DFT results

Boltzmann equation in r2SCAN run on MgBeS2 (space group I-42d) finished: off-diagonal share of the lattice thermal conductivity at 300 K from r2SCAN Boltzmann transport = 1.02 %, lattice thermal conductivity anisotropy ratio κ_max/κ_min at 300 K (BTE, r2SCAN) = 1.19, minimum over directions of the lattice thermal conductivity κ_l at 300 K from r2SCAN Boltzmann transport = 21.43 W/(m K), mean relative phonon linewidth at 300 K (BTE, r2SCAN) = 0.59 %, orientationally averaged κ_lat at 300 K from r2SCAN = 24.2 W/(m K)
Boltzmann equation in r2SCAN run on CaCd(CO3)2 (space group R-3) finished: off-diagonal share of the lattice thermal conductivity at 300 K from r2SCAN Boltzmann transport = 11.48 %, lattice thermal conductivity anisotropy ratio κ_max/κ_min at 300 K (BTE, r2SCAN) = 1.18, minimum over directions of the lattice thermal conductivity κ_l at 300 K from r2SCAN Boltzmann transport = 2.87 W/(m K), mean relative phonon linewidth at 300 K (BTE, r2SCAN) = 3.32 %, orientationally averaged κ_lat at 300 K from r2SCAN = 3.22 W/(m K)
Boltzmann equation in r2SCAN run on BeSnAsP (space group Cc) finished: off-diagonal share of the lattice thermal conductivity at 300 K from r2SCAN Boltzmann transport = 0.11 %, lattice thermal conductivity anisotropy ratio κ_max/κ_min at 300 K (BTE, r2SCAN) = 1.10, minimum over directions of the lattice thermal conductivity κ_l at 300 K from r2SCAN Boltzmann transport = 26.67 W/(m K), mean relative phonon linewidth at 300 K (BTE, r2SCAN) = 0.40 %, orientationally averaged κ_lat at 300 K from r2SCAN = 28.07 W/(m K)
Boltzmann equation in r2SCAN run on Li2PtO2 (space group Immm) finished: off-diagonal share of the lattice thermal conductivity at 300 K from r2SCAN Boltzmann transport = 2.07 %, lattice thermal conductivity anisotropy ratio κ_max/κ_min at 300 K (BTE, r2SCAN) = 3.64, minimum over directions of the lattice thermal conductivity κ_l at 300 K from r2SCAN Boltzmann transport = 7.31 W/(m K), mean relative phonon linewidth at 300 K (BTE, r2SCAN) = 3.50 %, mean κ_lat at T = 300 K obtained by solving the phonon Boltzmann equation with r2SCAN force constants = 14.36 W/(m K)
Boltzmann equation in r2SCAN run on PbIn2O5 (space group Cmcm) finished: off-diagonal share of the lattice thermal conductivity at 300 K from r2SCAN Boltzmann transport = 9.11 %, lattice thermal conductivity anisotropy ratio κ_max/κ_min at 300 K (BTE, r2SCAN) = 1.39, mean relative phonon linewidth at 300 K (BTE, r2SCAN) = 4.32 %, mean κ_lat at T = 300 K obtained by solving the phonon Boltzmann equation with r2SCAN force constants = 3.95 W/(m K)
Boltzmann equation in r2SCAN run on Nb3GaN (space group Cmcm) finished: off-diagonal share of the lattice thermal conductivity at 300 K from r2SCAN Boltzmann transport = 0.86 %, mean relative phonon linewidth at 300 K (BTE, r2SCAN) = 0.41 %
Boltzmann equation in r2SCAN run on Be2SnGeAs4 (space group I-4) finished: off-diagonal share of the lattice thermal conductivity at 300 K from r2SCAN Boltzmann transport = 0.21 %, lattice thermal conductivity anisotropy ratio κ_max/κ_min at 300 K (BTE, r2SCAN) = 1.19, minimum over directions of the lattice thermal conductivity κ_l at 300 K from r2SCAN Boltzmann transport = 26.57 W/(m K), mean phonon Γ/ω (r2SCAN, 300 K) = 0.3 %, orientationally averaged κ_lat at 300 K from r2SCAN = 30.01 W/(m K)
Boltzmann equation in r2SCAN+rVV10 run on SnAsS (space group P-1) finished: off-diagonal share of the lattice thermal conductivity at 300 K from r2SCAN Boltzmann transport = 1.95 %, lattice thermal conductivity anisotropy ratio κ_max/κ_min at 300 K (BTE, r2SCAN) = 5.52, minimum over directions of the lattice thermal conductivity κ_l at 300 K from r2SCAN Boltzmann transport = 1.14 W/(m K), mean relative phonon linewidth at 300 K (BTE, r2SCAN) = 1.78 %, average κ_lat (r2SCAN+vdW, 300 K) = 3.34 W/(m K)
Boltzmann equation in r2SCAN+rVV10 run on Mg4TeSe3 (space group R3m) finished: off-diagonal share of the lattice thermal conductivity at 300 K from r2SCAN Boltzmann transport = 1.05 %, lattice thermal conductivity anisotropy ratio κ_max/κ_min at 300 K (BTE, r2SCAN) = 1.58, lattice thermal conductivity along the least conductive direction at 300 K (dispersion-corrected r2SCAN) = 8.30 W/(m K), mean relative phonon linewidth at 300 K (BTE, r2SCAN) = 0.76 %, mean κ_lat at T = 300 K obtained by solving the phonon Boltzmann equation with r2SCAN force constants = 11.49 W/(m K)
Boltzmann equation in r2SCAN run on Ra3Mo2O9 (space group R-3c) finished: off-diagonal share of the lattice thermal conductivity at 300 K from r2SCAN Boltzmann transport = 30.26 %, lattice thermal conductivity anisotropy ratio κ_max/κ_min at 300 K (BTE, r2SCAN) = 1.15, minimum over directions of the lattice thermal conductivity κ_l at 300 K from r2SCAN Boltzmann transport = 1.03 W/(m K), mean relative phonon linewidth at 300 K (BTE, r2SCAN) = 6.82 %, mean κ_lat at T = 300 K obtained by solving the phonon Boltzmann equation with r2SCAN force constants = 1.09 W/(m K)
Boltzmann equation in r2SCAN+rVV10 run on SrZnAsF (space group P4/nmm) finished: off-diagonal share of the lattice thermal conductivity at 300 K from r2SCAN Boltzmann transport = 3.39 %, lattice thermal conductivity anisotropy ratio κ_max/κ_min at 300 K (BTE, r2SCAN) = 1.57, minimum over directions of the lattice thermal conductivity κ_l at 300 K from r2SCAN Boltzmann transport = 3.45 W/(m K), mean relative phonon linewidth at 300 K (BTE, r2SCAN) = 1.96 %, average κ_lat (r2SCAN+vdW, 300 K) = 4.8 W/(m K)
Boltzmann equation in r2SCAN run on K3Ca2BiO6 (space group C2/m) finished: off-diagonal share of the lattice thermal conductivity at 300 K from r2SCAN Boltzmann transport = 4.77 %, lattice thermal conductivity anisotropy ratio κ_max/κ_min at 300 K (BTE, r2SCAN) = 1.29, κ_lat along the lowest-conductivity axis (T = 300 K, r²SCAN) = 3.96 W/(m K), mean relative phonon linewidth at 300 K (BTE, r2SCAN) = 2.00 %, mean κ_lat at T = 300 K obtained by solving the phonon Boltzmann equation with r2SCAN force constants = 4.51 W/(m K)
Boltzmann equation in r2SCAN run on Zn2OS (space group I-42d) finished: off-diagonal share of the lattice thermal conductivity at 300 K from r2SCAN Boltzmann transport = 0.97 %, lattice thermal conductivity anisotropy ratio κ_max/κ_min at 300 K (BTE, r2SCAN) = 1.07, minimum over directions of the lattice thermal conductivity κ_l at 300 K from r2SCAN Boltzmann transport = 20.56 W/(m K), mean relative phonon linewidth at 300 K (BTE, r2SCAN) = 1.40 %, mean κ_lat at T = 300 K obtained by solving the phonon Boltzmann equation with r2SCAN force constants = 21.06 W/(m K)
Boltzmann equation in r2SCAN+rVV10 run on Ga2GeS (space group I-42d) finished: off-diagonal share of the lattice thermal conductivity at 300 K from r2SCAN Boltzmann transport = 2.00 %, lattice thermal conductivity anisotropy ratio κ_max/κ_min at 300 K (BTE, r2SCAN) = 1.01, minimum over directions of the lattice thermal conductivity κ_l at 300 K from r2SCAN Boltzmann transport = 10.68 W/(m K), mean relative phonon linewidth at 300 K (BTE, r2SCAN) = 1.50 %, mean κ_lat at T = 300 K obtained by solving the phonon Boltzmann equation with r2SCAN force constants = 10.77 W/(m K)
Boltzmann equation in r2SCAN+rVV10 run on ZnInAsTe (space group R3m) finished: off-diagonal share of the lattice thermal conductivity at 300 K from r2SCAN Boltzmann transport = 0.57 %, lattice thermal conductivity anisotropy ratio κ_max/κ_min at 300 K (BTE, r2SCAN) = 1.25, minimum over directions of the lattice thermal conductivity κ_l at 300 K from r2SCAN Boltzmann transport = 10.51 W/(m K), mean relative phonon linewidth at 300 K (BTE, r2SCAN) = 1.57 %, average κ_lat (r2SCAN+vdW, 300 K) = 12.3 W/(m K)
Boltzmann equation in r2SCAN run on CdGa10O16 (space group R3m) finished: off-diagonal share of the lattice thermal conductivity at 300 K from r2SCAN Boltzmann transport = 11.45 %, lattice thermal conductivity anisotropy ratio κ_max/κ_min at 300 K (BTE, r2SCAN) = 1.34, minimum over directions of the lattice thermal conductivity κ_l at 300 K from r2SCAN Boltzmann transport = 6.23 W/(m K), mean relative phonon linewidth at 300 K (BTE, r2SCAN) = 2.10 %, mean κ_lat at T = 300 K obtained by solving the phonon Boltzmann equation with r2SCAN force constants = 6.93 W/(m K), mean phonon thermal conductivity κ_ph at 300 K and 20 nm grain size calculated with the r2SCAN functional = 2.33 W/(m K)